Simulation summary

When Sr2Pd2Pt [C2/c] is calculated with r2SCAN, the mean Bader charge (Sr) is 1.34 e, the mean Bader charge (Pd) is -0.77 e and the mean Bader charge (Pt) is -1.15 e.
We ran r2SCAN on La2Pd3PtP4 [P-4m2] and found that its mean Bader charge (La) is 1.66 e, its mean Bader charge (Pd) is -0.32 e, its mean Bader charge (Pt) is -0.61 e and its mean Bader charge (P) is -0.44 e.
When AgBi6S9 [C2/m] is calculated with r2SCAN+rVV10, the mean Bader charge (Ag) is 0.49 e, the mean Bader charge (Bi) is 1.27 e and the mean Bader charge (S) is -0.90 e.
We ran r2SCAN on In7Sn3Bi2 [P2/m] and found that its mean Bader charge (In) is 0.06 e, its mean Bader charge (Sn) is -0.05 e and its mean Bader charge (Bi) is -0.13 e.
When Tl2SrNb6Cl18 [R-3] is calculated with r2SCAN, the mean Bader charge (Tl) is 0.81 e, the mean Bader charge (Sr) is 1.65 e, the mean Bader charge (Nb) is 1.39 e and the mean Bader charge (Cl) is -0.65 e.
We ran r2SCAN on Sc3SnSe2 [Immm] and found that its mean Bader charge (Sc) is 1.58 e, its mean Bader charge (Sn) is -1.75 e and its mean Bader charge (Se) is -1.50 e.
When BiMnO3 [Cc] is calculated with r2SCAN+U, the mean Bader charge (Bi) is 1.94 e, the mean Bader charge (Mn) is 1.81 e and the mean Bader charge (O) is -1.25 e.
We ran r2SCAN on La3Zn4Ge2 [C2/m] and found that its mean Bader charge (La) is 1.47 e, its mean Bader charge (Zn) is -0.46 e and its mean Bader charge (Ge) is -1.29 e.
We ran r2SCAN on LaGa3 [C2/m] and found that its mean Bader charge (La) is 1.40 e and its mean Bader charge (Ga) is -0.47 e.
We ran r2SCAN on La2AuS4 [P21/c] and found that its mean Bader charge (La) is 1.92 e, its mean Bader charge (Au) is 0.02 e and its mean Bader charge (S) is -0.96 e.
When EuCl2·2H2O [C2/c] is calculated with r2SCAN+rVV10, the mean Bader charge (Eu) is 1.64 e, the mean Bader charge (O) is -1.26 e, the mean Bader charge (H) is 0.61 e and the mean Bader charge (Cl) is -0.78 e.
We ran r2SCAN on Ba6Sn2P [P21/c] and found that its mean Bader charge (Ba) is 1.13 e, its mean Bader charge (Sn) is -2.25 e and its mean Bader charge (P) is -1.89 e.
We ran r2SCAN on thortveitite-type Cu2As2O7 and found that its mean Bader charge (Cu) is 1.30 e, its mean Bader charge (As) is 2.89 e and its mean Bader charge (O) is -1.20 e.
We ran r2SCAN+rVV10 on C10H9Cl4N3Pt [P21/m] and found that its mean Bader charge (Pt) is 1.19 e, its mean Bader charge (C) is 0.30 e, its mean Bader charge (N) is -1.27 e, its mean Bader charge (H) is 0.16 e and its mean Bader charge (Cl) is -0.45 e.
When Rb2Au2ZrTe4 [C222] is calculated with r2SCAN+rVV10, the mean Bader charge (Rb) is 0.80 e, the mean Bader charge (Au) is -0.41 e, the mean Bader charge (Zr) is 1.69 e and the mean Bader charge (Te) is -0.62 e.
When BaRu4As12 [Im-3] is calculated with r2SCAN, the mean Bader charge (Ba) is 1.30 e, the mean Bader charge (Ru) is -0.05 e and the mean Bader charge (As) is -0.09 e.
We ran r2SCAN on HfVCr [Imma] and found that its mean Bader charge (Hf) is 1.05 e, its mean Bader charge (V) is -0.20 e and its mean Bader charge (Cr) is -0.86 e.
When Pd6InTe2 [P-62m] is calculated with r2SCAN, the mean Bader charge (Pd) is -0.18 e, the mean Bader charge (In) is 0.69 e and the mean Bader charge (Te) is 0.19 e.
When Cs2Pd2ThTe4 [C2/m] is calculated with r2SCAN+rVV10, the mean Bader charge (Cs) is 0.74 e, the mean Bader charge (Pd) is -0.21 e, the mean Bader charge (Th) is 2.00 e and the mean Bader charge (Te) is -0.77 e.
When Y3Pd2Zn7 [R-3m] is calculated with r2SCAN, the mean Bader charge (Y) is 1.56 e, the mean Bader charge (Pd) is -0.84 e and the mean Bader charge (Zn) is -0.43 e.
When Cs3Ta5O14 [P31m] is calculated with r2SCAN, the mean Bader charge (Cs) is 0.90 e, the mean Bader charge (Ta) is 2.87 e and the mean Bader charge (O) is -1.22 e.
When Y2Zn5Ga3 [Ibam] is calculated with r2SCAN, the mean Bader charge (Y) is 1.67 e, the mean Bader charge (Zn) is -0.32 e and the mean Bader charge (Ga) is -0.58 e.
When epsilon-VO(PO4) [Cc] is calculated with r2SCAN, the mean Bader charge (V) is 2.38 e, the mean Bader charge (P) is 3.91 e and the mean Bader charge (O) is -1.26 e.
We ran r2SCAN+rVV10 on C6H16Cl4N2Pb [P21/c] and found that its mean Bader charge (N) is -1.15 e, its mean Bader charge (H) is 0.23 e, its mean Bader charge (Pb) is 1.32 e, its mean Bader charge (C) is 0.04 e and its mean Bader charge (Cl) is -0.72 e.
When La8P3NSe4 [R-3m] is calculated with r2SCAN+rVV10, the mean Bader charge (La) is 1.63 e, the mean Bader charge (P) is -1.85 e, the mean Bader charge (N) is -1.88 e and the mean Bader charge (Se) is -1.40 e.
We ran r2SCAN+rVV10 on Ba2SnBi3 [Pnma] and found that its mean Bader charge (Ba) is 1.25 e, its mean Bader charge (Sn) is -0.14 e and its mean Bader charge (Bi) is -0.79 e.
When CaCd2O3 [P-3m1] is calculated with r2SCAN, the mean Bader charge (Ca) is 1.54 e, the mean Bader charge (Cd) is 1.23 e and the mean Bader charge (O) is -1.33 e.
We ran r2SCAN+rVV10 on Ba7Al4Sb9 [Pmmn] and found that its mean Bader charge (Ba) is 1.32 e, its mean Bader charge (Al) is 1.59 e and its mean Bader charge (Sb) is -1.74 e.
When BaCaHgSb2 [Cmc21] is calculated with r2SCAN+rVV10, the mean Bader charge (Ba) is 1.32 e, the mean Bader charge (Ca) is 1.40 e, the mean Bader charge (Hg) is -0.39 e and the mean Bader charge (Sb) is -1.16 e.
We ran r2SCAN+U on Sr4MnSn3O12 [Im-3m] and found that its mean Bader charge (Sr) is 1.64 e, its mean Bader charge (Mn) is 2.05 e, its mean Bader charge (Sn) is 2.63 e and its mean Bader charge (O) is -1.37 e.
When CaY5Al3 [P63/mcm] is calculated with r2SCAN, the mean Bader charge (Ca) is 1.15 e, the mean Bader charge (Y) is 1.20 e and the mean Bader charge (Al) is -2.39 e.
We ran r2SCAN on La6TeO12 [R-3] and found that its mean Bader charge (La) is 2.14 e, its mean Bader charge (Te) is 3.35 e and its mean Bader charge (O) is -1.35 e.